tetragonal Sc4AsSe4(110) [I4/m, tetragonal], 6.0 Å thick film
functional: r2SCAN meta-GGA
mean distance to the nearest neighbour: 2.602 Å
distance between the film's outermost nuclei: 5.592 Å
shortest distance between two atoms: 2.568 Å